First-principles data

Calculations on the neutral Cu vacancy in MgCu4Zn3 (space group P4/mmm, no. 123) (supercell of 32 atoms) with HSE06 hybrid DFT yield a N(E) within ~0.4 eV of EF of 0.220 states/eV per atom.
Calculations on Mg-site Cd (4-fold site) in dimagnesium silicate (Mg2SiO4) (space group Cmc21, no. 36) (site fraction 1/20) with DFT (PBEsol) (remark: doubtful: the cell isn't fully relaxed) yield a calculated widest DOS gap near the Fermi level EF of 4.185 eV and a calculated energy separation between the highest filled and lowest empty states of 4.185 eV. Measurements on undoped Mg2SiO4 (forsterite, olivine, Pnma) find a band gap of 8.8 eV (approximate).
With SevenNet-l3i5 (machine-learned potential), we obtain for P-site S (next to 2 Al and 2 In) in In4Al2N3P3 (space group Cm, no. 8) (site fraction 1/9) a ΔE_sub of -1.3 eV.
With HSE06 hybrid DFT, we obtain for Ir4CuAl2Ga (space group Fmm2) a volume per atom of 13 Å³/atom.